DFT results

Crystal  Case  Method  Remark  Result
wurtzite GaN with In on 33.3% of the cation sites  (0001) film at +1% biaxial strain, one quasi-random Ga32In16N48 cell, single domain  r2SCAN+rVV10  not checked against measurements  stress-form piezoelectric constant (e33) 1.12 C/m²; stress-form piezoelectric constant (e31) -0.42 C/m²; stress-form piezoelectric constant (e15) -0.31 C/m²; effective piezoelectric stress coefficient e31,f of a clamped film -0.77 C/m²
HfO2:Yb (Pca2₁, 18.8% cation-site substitution, 4.69% of O sites vacant for charge balance)  zero external stress, one Hf26Yb6O61 SQS supercell, one domain, index 1 for the long axis and 3 for the polar axis, pointing along P relative to fluorite  r2SCAN meta-GGA  not checked against measurements; the polar phase is strongly distorted; a more distorted form of the stress-free polar phase is lower  stress-form piezoelectric constant (e33) 0.15 C/m²; stress-form piezoelectric constant (e31) 0.53 C/m²; stress-form piezoelectric constant (e32) -0.18 C/m²; stress-form piezoelectric constant (e15) 0.31 C/m²; stress-form piezoelectric constant (e24) 0.77 C/m²
wurtzite BeO doped with 4.17% Zn on the cation sites  σ = 0, monodomain, single SQS configuration, Be46Zn2O48  GGA-PBEsol  not checked against measurements  stress-form piezoelectric constant (e33) 0.41 C/m²; stress-form piezoelectric constant (e31) -0.25 C/m²; stress-form piezoelectric constant (e15) -0.10 C/m²; effective piezoelectric stress coefficient e31,f of a clamped film -0.33 C/m²
wurtzite GaN with Sr on 8.33% of the cation sites and Si on 8.33% of the cation sites  stress-free, one quasi-random Ga40Sr4Si4N48 cell, single domain  DFT-LDA  not checked against measurements  stress-form piezoelectric constant (e33) 1.02 C/m²; stress-form piezoelectric constant (e31) -0.36 C/m²; stress-form piezoelectric constant (e15) -0.37 C/m²; effective piezoelectric stress coefficient e31,f of a clamped film -0.69 C/m²
Hf0.5Zr0.5O2:Te (Pca2₁, Te on 3.12% of cation sites)  zero external stress, one Zr16Hf15TeO64 SQS supercell, one domain, index 1 for the long axis and 3 for the polar axis, pointing along P relative to fluorite  DFT-LDA  not checked against measurements  stress-form piezoelectric constant (e33) -1.46 C/m²; stress-form piezoelectric constant (e31) -1.27 C/m²; stress-form piezoelectric constant (e32) -1.45 C/m²; stress-form piezoelectric constant (e15) -0.20 C/m²; stress-form piezoelectric constant (e24) 0.70 C/m²
wurtzite AlN with Ga on 33.3% of the cation sites  stress-free, one quasi-random Al32Ga16N48 cell, single domain  r2SCAN meta-GGA  not checked against measurements  stress-form piezoelectric constant (e33) 1.15 C/m²; stress-form piezoelectric constant (e31) -0.51 C/m²; stress-form piezoelectric constant (e15) -0.31 C/m²; effective piezoelectric stress coefficient e31,f of a clamped film -0.80 C/m²
ZrO2:Ca (Pca2₁, 3.12% cation-site substitution, 1.56% of O sites vacant for charge balance)  film orientation (111), biaxial strain +2%, alloy model: one Zr31CaO63 SQS, domain state: single, tensor axes: 1 = long axis, 3 = P direction from the fluorite reference  GGA-PBEsol  not checked against measurements  stress-form piezoelectric constant (e33) -1.18 C/m²; stress-form piezoelectric constant (e31) -1.71 C/m²; stress-form piezoelectric constant (e32) -1.86 C/m²; stress-form piezoelectric constant (e15) -0.29 C/m²; stress-form piezoelectric constant (e24) 0.83 C/m²
Pca21-phase Hf0.5Zr0.5O2 doped with 12.5% Al and 6.25% Ce (cation-site basis) and containing 3.12% compensating O vacancies (O-site basis)  zero external stress, one Hf13Zr13Al4Ce2O62 SQS supercell, one domain, index 1 for the long axis and 3 for the polar axis, pointing along P relative to fluorite  r2SCAN meta-GGA  not checked against measurements; the polar phase is strongly distorted  stress-form piezoelectric constant (e33) -1.97 C/m²; stress-form piezoelectric constant (e31) -2.14 C/m²; stress-form piezoelectric constant (e32) -2.48 C/m²; stress-form piezoelectric constant (e15) -0.18 C/m²; stress-form piezoelectric constant (e24) 0.76 C/m²
polar orthorhombic (Pca21) Hf0.5Zr0.5O2 with La on 6.25% of the cation sites and compensating vacancies on 1.56% of the O sites  (001) film at 0% biaxial strain, one quasi-random Hf15Zr15La2O63 cell, single domain, axis 1 the long one and 3 along the polarization as counted from fluorite  DFT-LDA  not checked against measurements  stress-form piezoelectric constant (e33) -1.66 C/m²; stress-form piezoelectric constant (e31) -1.17 C/m²; stress-form piezoelectric constant (e32) -1.56 C/m²; stress-form piezoelectric constant (e15) -0.18 C/m²; stress-form piezoelectric constant (e24) 0.69 C/m²
Pca21-phase ZrO2 doped with 3.12% Y and 3.12% Ga (cation-site basis) and containing 1.56% compensating O vacancies (O-site basis)  zero external stress, one Zr30YGaO63 SQS supercell, one domain, index 1 for the long axis and 3 for the polar axis, pointing along P relative to fluorite  HSE06 hybrid DFT  not checked against measurements  stress-form piezoelectric constant (e33) -1.06 C/m²; stress-form piezoelectric constant (e31) -1.56 C/m²; stress-form piezoelectric constant (e32) -1.53 C/m²; stress-form piezoelectric constant (e15) -0.20 C/m²; stress-form piezoelectric constant (e24) 0.70 C/m²
polar orthorhombic HfO2 (space group Pca2_1) with 6.25% of the cations replaced by La and 6.25% by Ta  film orientation (001), biaxial strain +2%, alloy model: one Hf28La2Ta2O64 SQS, domain state: single, tensor axes: 1 = long axis, 3 = P direction from the fluorite reference  r2SCAN meta-GGA  not checked against measurements  stress-form piezoelectric constant (e33) -2.69 C/m²; stress-form piezoelectric constant (e31) -5.08 C/m²; stress-form piezoelectric constant (e32) -2.60 C/m²; stress-form piezoelectric constant (e15) -0.88 C/m²; stress-form piezoelectric constant (e24) 0.13 C/m²
wurtzite AlN with Mg on 8.33% of the cation sites and Si on 8.33% of the cation sites  (0001) film at +3% biaxial strain, one quasi-random Al40Mg4Si4N48 cell, single domain  r2SCAN meta-GGA  not checked against measurements  stress-form piezoelectric constant (e33) 2.08 C/m²; stress-form piezoelectric constant (e31) -0.40 C/m²; stress-form piezoelectric constant (e15) -0.09 C/m²; effective piezoelectric stress coefficient e31,f of a clamped film -1.16 C/m²
wurtzite AlN with B on 16.7% of the cation sites  (0001) film at -2% biaxial strain, one quasi-random Al40B8N48 cell, single domain  DFT-LDA  not checked against measurements; linear only in small strains; functionals disagree widely  stress-form piezoelectric constant (e33) 0.80 C/m²
wurtzite Al0.67Sc0.33N co-doped with Ca (8.33% of cation sites) and Si (8.33% of cation sites)  σ = 0, monodomain, single SQS configuration, Al24Sc16Si4Ca4N48  r2SCAN meta-GGA  not checked against measurements  stress-form piezoelectric constant (e33) 2.28 C/m²; stress-form piezoelectric constant (e31) -0.61 C/m²; stress-form piezoelectric constant (e15) -0.25 C/m²; effective piezoelectric stress coefficient e31,f of a clamped film -2.04 C/m²
ZrO2:Er (Pca2₁, 12.5% cation-site substitution, 3.12% of O sites vacant for charge balance)  zero external stress, one Zr28Er4O62 SQS supercell, one domain, index 1 for the long axis and 3 for the polar axis, pointing along P relative to fluorite  DFT-LDA  not checked against measurements; a more distorted form of the stress-free polar phase is lower  stress-form piezoelectric constant (e33) -1.11 C/m²; stress-form piezoelectric constant (e31) 0.65 C/m²; stress-form piezoelectric constant (e32) -1.20 C/m²; stress-form piezoelectric constant (e15) 0.14 C/m²; stress-form piezoelectric constant (e24) 0.88 C/m²
wurtzite GaN co-doped with Li (4.17% of cation sites) and Hf (8.33% of cation sites)  σ = 0, monodomain, single SQS configuration, Ga42Hf4Li2N48  HSE06 hybrid DFT  not checked against measurements  stress-form piezoelectric constant (e33) 1.00 C/m²; stress-form piezoelectric constant (e31) -0.43 C/m²; stress-form piezoelectric constant (e15) -0.27 C/m²; effective piezoelectric stress coefficient e31,f of a clamped film -0.74 C/m²
polar orthorhombic (Pca21) ZrO2 with Sr on 3.12% of the cation sites and compensating vacancies on 1.56% of the O sites  (111) film at +2% biaxial strain, one quasi-random Zr31SrO63 cell, single domain, axis 1 the long one and 3 along the polarization as counted from fluorite  GGA-PBEsol  not checked against measurements  stress-form piezoelectric constant (e33) -1.33 C/m²; stress-form piezoelectric constant (e31) -1.97 C/m²; stress-form piezoelectric constant (e32) -1.97 C/m²; stress-form piezoelectric constant (e15) -0.40 C/m²; stress-form piezoelectric constant (e24) 0.72 C/m²
wurtzite AlN doped with 8.33% Y on the cation sites  σ = 0, monodomain, single SQS configuration, Al44Y4N48  HSE06 hybrid DFT  not checked against measurements  stress-form piezoelectric constant (e33) 1.74 C/m²; stress-form piezoelectric constant (e31) -0.67 C/m²; stress-form piezoelectric constant (e15) -0.34 C/m²; effective piezoelectric stress coefficient e31,f of a clamped film -1.29 C/m²
polar orthorhombic (Pca21) ZrO2 with Si on 6.25% of the cation sites  (111) film at +1% biaxial strain, one quasi-random Zr30Si2O64 cell, single domain, axis 1 the long one and 3 along the polarization as counted from fluorite  GGA-PBEsol  not checked against measurements  stress-form piezoelectric constant (e33) -1.23 C/m²; stress-form piezoelectric constant (e31) -1.30 C/m²; stress-form piezoelectric constant (e32) -1.41 C/m²; stress-form piezoelectric constant (e15) -0.10 C/m²; stress-form piezoelectric constant (e24) 0.89 C/m²
wurtzite AlN doped with 8.33% Nd on the cation sites  σ = 0, monodomain, single SQS configuration, Al44Nd4N48  DFT-LDA  not checked against measurements  stress-form piezoelectric constant (e33) 1.69 C/m²; stress-form piezoelectric constant (e31) -0.67 C/m²; stress-form piezoelectric constant (e15) -0.43 C/m²; effective piezoelectric stress coefficient e31,f of a clamped film -1.28 C/m²
wurtzite Al0.67Sc0.33N co-doped with Zn (8.33% of cation sites) and Hf (8.33% of cation sites)  σ = 0, monodomain, single SQS configuration, Al24Sc16Hf4Zn4N48  DFT-LDA  not checked against measurements; functionals disagree widely  stress-form piezoelectric constant (e33) 4.24 C/m²
wurtzite GaN co-doped with Mg (12.5% of cation sites) and Ti (12.5% of cation sites)  σ = 0, monodomain, single SQS configuration, Ga36Mg6Ti6N48  GGA-PBEsol  not checked against measurements  stress-form piezoelectric constant (e33) 1.10 C/m²; stress-form piezoelectric constant (e31) -0.45 C/m²; stress-form piezoelectric constant (e15) -0.24 C/m²; effective piezoelectric stress coefficient e31,f of a clamped film -0.83 C/m²
ZrO2:(La,F) in the polar Pca2₁ phase, 3.12% cation-site La and 1.56% anion-site F  zero external stress, one Zr31LaO63F SQS supercell, one domain, index 1 for the long axis and 3 for the polar axis, pointing along P relative to fluorite  HSE06 hybrid DFT  not checked against measurements  stress-form piezoelectric constant (e33) -1.45 C/m²; stress-form piezoelectric constant (e31) -2.11 C/m²; stress-form piezoelectric constant (e32) -1.76 C/m²; stress-form piezoelectric constant (e15) -0.35 C/m²; stress-form piezoelectric constant (e24) 0.65 C/m²
wurtzite Zn0.67Mg0.33O doped with Al (4.17% of cation sites), charge-compensated by cation vacancies (2.08% of cation sites)  σ = 0, monodomain, single SQS configuration, Zn29Mg16Al2O48  DFT-LDA  not checked against measurements  stress-form piezoelectric constant (e33) 1.50 C/m²; stress-form piezoelectric constant (e31) -0.67 C/m²; stress-form piezoelectric constant (e15) -0.48 C/m²; effective piezoelectric stress coefficient e31,f of a clamped film -1.51 C/m²
wurtzite Al0.75Sc0.25N doped with Si (6.25% of cation sites), charge-compensated by cation vacancies (2.08% of cation sites)  (0001) film, -3% biaxial strain, one Al32Sc12Si3N48 SQS, single-domain  r2SCAN+rVV10  not checked against measurements  stress-form piezoelectric constant (e33) 1.43 C/m²; stress-form piezoelectric constant (e31) -0.74 C/m²; stress-form piezoelectric constant (e15) -0.54 C/m²; effective piezoelectric stress coefficient e31,f of a clamped film -1.30 C/m²
wurtzite AlN co-doped with Mg (25% of cation sites) and Zr (25% of cation sites)  σ = 0, monodomain, single SQS configuration, Al24Mg12Zr12N48  GGA-PBEsol  not checked against measurements  stress-form piezoelectric constant (e33) 3.47 C/m²; stress-form piezoelectric constant (e31) -0.76 C/m²; stress-form piezoelectric constant (e15) -0.26 C/m²; effective piezoelectric stress coefficient e31,f of a clamped film -3.84 C/m²
polar orthorhombic Hf0.5Zr0.5O2 (space group Pca2_1) with 12.5% of the cations replaced by Y and 12.5% by Nb  zero external stress, one Hf12Zr12Y4Nb4O64 SQS supercell, one domain, index 1 for the long axis and 3 for the polar axis, pointing along P relative to fluorite  DFT-LDA  not checked against measurements  stress-form piezoelectric constant (e33) -1.81 C/m²; stress-form piezoelectric constant (e31) -1.50 C/m²; stress-form piezoelectric constant (e32) -1.64 C/m²; stress-form piezoelectric constant (e15) -0.21 C/m²; stress-form piezoelectric constant (e24) 0.83 C/m²
wurtzite AlN co-doped with Ga (12.5% of cation sites) and Lu (12.5% of cation sites)  σ = 0, monodomain, single SQS configuration, Al36Ga6Lu6N48  r2SCAN+rVV10  not checked against measurements  stress-form piezoelectric constant (e33) 1.61 C/m²; stress-form piezoelectric constant (e31) -0.62 C/m²; stress-form piezoelectric constant (e15) -0.33 C/m²; effective piezoelectric stress coefficient e31,f of a clamped film -1.23 C/m²
ferroelectric Pca21-phase HfO2 with uncompensated V_O (1.56% of O sites)  unstressed Hf32O63 supercell, single-domain, long axis labelled 1, positive 3 along the polarization relative to the fluorite parent phase  GGA-PBEsol  not checked against measurements  stress-form piezoelectric constant (e33) -1.45 C/m²; stress-form piezoelectric constant (e31) -1.44 C/m²; stress-form piezoelectric constant (e32) -1.38 C/m²; stress-form piezoelectric constant (e15) -0.21 C/m²; stress-form piezoelectric constant (e24) 0.68 C/m²
Al-doped polar orthorhombic ZrO2 (Pca2₁) with Al on 12.5% of cation sites, compensating vacancies on 3.12% of O sites, and the dopants filling adjacent cation planes normal to b in turn  unstressed Zr28Al4O62 supercell, single-domain, long axis labelled 1, positive 3 along the polarization relative to the fluorite parent phase  r2SCAN meta-GGA  not checked against measurements; the polar phase is strongly distorted  stress-form piezoelectric constant (e33) -0.52 C/m²; stress-form piezoelectric constant (e31) 0.04 C/m²; stress-form piezoelectric constant (e32) -0.84 C/m²; stress-form piezoelectric constant (e15) -0.12 C/m²; stress-form piezoelectric constant (e24) 1.11 C/m²
wurtzite AlN with Zn on 8.33% of the cation sites and Ti on 8.33% of the cation sites  (0001) film at +1% biaxial strain, one quasi-random Al40Zn4Ti4N48 cell, single domain  GGA-PBEsol  not checked against measurements  stress-form piezoelectric constant (e33) 2.10 C/m²; stress-form piezoelectric constant (e31) -0.57 C/m²; stress-form piezoelectric constant (e15) -0.22 C/m²; effective piezoelectric stress coefficient e31,f of a clamped film -1.44 C/m²
wurtzite Al0.75Sc0.25N doped with 8.33% B on the cation sites  (0001) film, +2% biaxial strain, one Al32Sc12B4N48 SQS, single-domain  GGA-PBEsol  not checked against measurements  stress-form piezoelectric constant (e33) 3.07 C/m²; stress-form piezoelectric constant (e31) -0.55 C/m²; stress-form piezoelectric constant (e15) -0.13 C/m²; effective piezoelectric stress coefficient e31,f of a clamped film -2.61 C/m²